* C2H5 adsorbed on Si-terminated NiSi2(111): r²SCAN+rVV10//rev-vdW-DF2 (remark: the same calculation in rev-vdW-DF2 missed its lab check) formation energy relative to CH$_4$(g) and H$_2$(g) 0.35 eV
* an O vacancy near the interface of SiO2 on Si(001) (model 2), 2.5 Å into the amorphous SiO2 from interface 1, at a site bonded to 2 Si, Fermi level at the VBM of Si, against O2 molecules: DFT-r2SCAN (remark: one site in one model; not checked against measurements) E^f (q = +2) 9.12 eV, E^f (q = +1) 8.37 eV, E^f (q = 0) 6.00 eV
* Ta((CH3)3CN)(HN(CH3)2)(N(CH3)2)2N adsorbed on N-terminated ε-TaN(10-11): rev-vdW-DF2 (remark: this method missed its lab check) ΔE$_{form}$ (ref. Ta(s), CH$_4$(g), NH$_3$(g), H$_2$(g)) 2.80 eV
* SiHF$_2$ adsorbed on the Si-terminated (112) surface of tetragonal WSi$_2$: optB88-vdW//rev-vdW-DF2 (remark: the same calculation in rev-vdW-DF2 missed its lab check) energy of formation from HF(g), SiH$_4$(g) and H$_2$(g) -3.40 eV
* N on O's site in amorphous InGaZnO4, at an O site originally bonded to Ga at 1.83 Å, Zn at 1.93 Å, Zn at 1.96 Å, Fermi level at the conduction band minimum, against ½N2 and ½O2: DD-PBE0 (remark: a learned potential made the glass; not checked against measurements, and a related check on crystals missed; one site in one model; includes a lasting rearrangement of the glass) defect formation energy E^f[X^q] for q = +1 6.26 eV
* CH$_3$C(CH$_2$)NC(CH$_2$)N* on Ni/Si-terminated NiSi(111): optB88-vdW//rev-vdW-DF2 (remark: the same calculation in rev-vdW-DF2 missed its lab check) energy of formation from CH$_4$(g), NH$_3$(g) and H$_2$(g) 4.09 eV
* +2 charged peroxide defect (self-trapped holes) in amorphous indium gallium zinc oxide (In:Ga:Zn = 4:1:1), on atoms within a few Å of an O site at the top of the valence band, originally bonded to Ga at 1.83 Å, Zn at 1.94 Å, Zn at 2.10 Å, In at 2.17 Å, Fermi level at the conduction band minimum, against the perfect film: HISS (remark: a learned potential made the glass; not checked against measurements, and a related check on crystals missed; one site in one model) defect formation energy E^f[X^q] for q = +2 3.57 eV
* Si-terminated hexagonal MoSi$_2$(10-11) with adsorbed SiCl$_2$OH: RPBE//rev-vdW-DF2 (remark: the same calculation in rev-vdW-DF2 missed its lab check) ΔE$_{form}$ (ref. H$_2$O(g), SiH$_4$(g), HCl(g), H$_2$(g)) -2.32 eV
* interstitial N$_2$ molecule in a-InGaO with In:Ga = 1:1, at a site beside a void where it rests at charge 0 as an N2 molecule, with N bonded to In at 2.44 Å, and N bonded to In at 2.47 Å, Fermi level at the conduction band minimum, against N2 gas: HISS (remark: a learned potential made the glass; not checked against measurements; without dispersion; one site in one model; includes a lasting rearrangement of the glass) defect formation energy E^f[X^q] for q = 0 2.28 eV
* O_i in a-In-Ga-O (In:Ga = 1:2), where the defect of charge 0 is a peroxide species, first O coordinated to Ga at 1.95 Å and In at 2.36 Å, second to Ga at 1.91 Å and In at 2.17 Å, E$_F$ at the bottom of the conduction band, with respect to 1/2 O$_2$: HISS (remark: a learned potential made the glass; not checked against measurements, and a related check on crystals missed; one site in one model) defect formation energy E^f[X^q] for q = 0 1.34 eV
* O_i in a-In-Ga-O (In:Ga = 1:5), at a site where it rests at charge 0 as a peroxide ion, with O bonded to Ga at 1.88 Å, Ga at 1.96 Å, and O bonded to Ga at 1.87 Å, Fermi level at the conduction band minimum, against ½O2: DFT-r2SCAN (remark: a learned potential made the glass; not checked against measurements, and a related check on crystals missed; a single hole may be bound too weakly; one site in one model) defect formation energy E^f[X^q] for q = -1 0.28 eV
* adsorbed Rh atom on fcc-Rh(110), in a larger supercell of 160 lattice sites, no surface reconstruction: DFT-PBEsol (remark: not checked against measurements) formation energy referenced to the bulk 0.68 eV
* cyclo[CH2CH2CH2CH2CH2CH] adsorbed on Ru(10-15): r²SCAN+rVV10//rev-vdW-DF2 (remark: the same calculation in rev-vdW-DF2 missed its lab check) formation energy relative to CH$_4$(g) and H$_2$(g) 3.60 eV
* CHCHCH* on Al/Rh-terminated RhAl(110): r²SCAN+rVV10//rev-vdW-DF2 (remark: the same calculation in rev-vdW-DF2 missed its lab check) formation energy relative to CH$_4$(g) and H$_2$(g) 4.05 eV
* Mo(CH2CHCH2) adsorbed on Mo(110): r²SCAN+rVV10//rev-vdW-DF2 (remark: the same calculation in rev-vdW-DF2 missed its lab check) formation energy w.r.t. Mo(s) + CH$_4$(g) + H$_2$(g) 2.54 eV
* SiBrI2 adsorbed on Si/Ti-terminated C54-TiSi2(131) (axes a < b < c): optB88-vdW//rev-vdW-DF2 (remark: the same calculation in rev-vdW-DF2 missed its lab check; some starts fell apart, so it may be short-lived) ΔE$_{form}$ (ref. HBr(g), SiH$_4$(g), HI(g), H$_2$(g)) -4.93 eV
* CH$_2$CCH* on N/Ti-terminated TiN(100): RPBE//rev-vdW-DF2 (remark: the same calculation in rev-vdW-DF2 missed its lab check) formation energy relative to CH$_4$(g) and H$_2$(g) 4.94 eV
* SiN adsorbed on the Si-terminated TaSi$_2$(10-12) surface: r²SCAN+rVV10//rev-vdW-DF2 (remark: the same calculation in rev-vdW-DF2 missed its lab check) energy of formation from NH$_3$(g), SiH$_4$(g) and H$_2$(g) -0.94 eV
* MoO(OH)Cl* on the Mo/N-terminated β-Mo$_2$N(001) surface: optB88-vdW//rev-vdW-DF2 (remark: the same calculation in rev-vdW-DF2 missed its lab check) ΔE$_{form}$ (ref. Mo(s), HCl(g), H$_2$O(g), H$_2$(g)) -3.94 eV
* Si on Ga's site near the interface of Si3N4 on the polar faces of GaN, 5.9 Å into the GaN from interface 1, the Ga face, (0001), of GaN against Si3N4, at a site bonded to 4 N, Fermi level at the VBM of GaN, against Si and α-Ga: DFT-r2SCAN (remark: one site in one model; not checked against measurements) E^f (q = +1) -2.75 eV
* SiI$_2$CH$_2$CHCH$_2$ adsorbed on δ-Ni$_2$Si(100) (b < a < c setting) with Ni termination: RPBE//rev-vdW-DF2 (remark: the same calculation in rev-vdW-DF2 missed its lab check) ΔE$_{form}$ (ref. CH$_4$(g), SiH$_4$(g), HI(g), H$_2$(g)) 0.24 eV
* CH2NH2 adsorbed on Al/Ni-terminated NiAl(110): optB88-vdW//rev-vdW-DF2 (remark: the same calculation in rev-vdW-DF2 missed its lab check) energy of formation from CH$_4$(g), NH$_3$(g) and H$_2$(g) 0.88 eV
* interstitial O$_2$ molecule in a-InZnO with In:Zn = 1:3, adjacent to a void, where the 0 charge state is a spin-triplet O$_2$ molecule with one O coordinated to no cation and the other to Zn at 2.27 Å, Fermi energy at the conduction band edge, with respect to gaseous O$_2$: DFT-HSE06 (remark: a learned potential made the glass; not checked against measurements, and a related check on crystals missed; without dispersion; one site in one model) defect formation energy E^f[X^q] for q = 0 1.49 eV, defect formation energy E^f[X^q] for q = -1 0.54 eV
* substitutional fluorine impurity (F_O) in amorphous In-Ga-Zn-O of composition In:Ga:Zn = 4:2:3, for E$_F$ at the conduction band minimum and ½F$_2$ and ½O$_2$ reservoirs, at the oxygen site formerly bound to indium at 2.07, 2.10 and 2.17 Å: DFT-HSE06 (remark: a learned potential made the glass; not checked against measurements; one site in one model) defect formation energy E^f[X^q] for q = +1 -1.45 eV
* oxygen vacancy (V_O) in the vicinity of the SiO$_2$/GaN(1-100) interface, 0.7 Å into the amorphous SiO2 from interface 2, at a site bonded to 1 Ga + 1 Si, Fermi level at the VBM of GaN, against O2 molecules: HISS (remark: one site in one model; not checked against measurements) E^f (q = 0) 4.56 eV
* Ir(CO)$_4$/Ir(111): RPBE//rev-vdW-DF2 (remark: the same calculation in rev-vdW-DF2 missed its lab check; a ligand is bound by another atom than usual; some starts fell apart, so it may be short-lived) ΔE$_{form}$ (ref. Ir(s), CH$_4$(g), H$_2$O(g), H$_2$(g)) 6.59 eV
* Ir(acac)(CO) adsorbed on Al/Ir-terminated IrAl(110), acac: acetylacetonate: optB88-vdW//rev-vdW-DF2 (remark: the same calculation in rev-vdW-DF2 missed its lab check) ΔE$_{form}$ (ref. Ir(s), CH$_4$(g), H$_2$O(g), H$_2$(g)) 5.66 eV
* Al(iPr-amd)I adsorbed on Al-terminated θ-CuAl2(001), iPr-amd: N,N'-diisopropylacetamidinate: rev-vdW-DF2 (remark: this method missed its lab check) formation energy E$_f$ with respect to solid aluminum and gaseous CH$_4$, NH$_3$, HI and H$_2$ 3.25 eV
* interstitial O in amorphous In-Zn oxide (In:Zn = 1:5), at a site where it rests at charge 0 as a peroxide ion, with O bonded to Zn at 2.05 Å, In at 2.39 Å, and O bonded to Zn at 2.03 Å, Zn at 2.22 Å, Fermi level at the conduction band minimum, against ½O2: HISS (remark: a learned potential made the glass; not checked against measurements, and a related check on crystals missed; a single hole may be bound too weakly; one site in one model) defect formation energy E^f[X^q] for q = -1 0.16 eV
* Cl dopant at the O site of amorphous In-Ga-O with cation ratio In:Ga = 2:1, O site, pre-defect bonds 1.87/1.89 Å to Ga and 2.41/2.47 Å to In, E$_F$ = E$_C$, vs. ½Cl$_2$ and ½O$_2$: DFT-HSE06 (remark: a learned potential made the glass; not checked against measurements; one site in one model) defect formation energy E^f[X^q] for q = +1 2.27 eV, defect formation energy E^f[X^q] for q = -1 3.67 eV
* V_O defect in the interface region of a-Al$_2$O$_3$ on a-InGaZnO$_4$, site with 2 Ga, 1 In and 1 Zn neighbors in amorphous InGaZnO$_4$, 6.6 Å away from interface 2, electron chemical potential at the a-InGaZnO$_4$ VBM, with respect to O$_2$ molecules: DFT-HSE06 (remark: one site in one model; a lower structure may be missing; not checked against measurements) E^f (q = +2) -2.05 eV
* atomic H adsorbed on Al/Sc-terminated Al3Sc(111) precovered with 13.8 Al per nm², supercell area of 1.16 nm²: r²SCAN+rVV10//rev-vdW-DF2 (remark: the same calculation in rev-vdW-DF2 missed its lab check on clean surfaces) formation energy w.r.t. H$_2$ gas 0.02 eV, change in adsorption energy relative to the clean surface (positive = weaker binding) 0.52 eV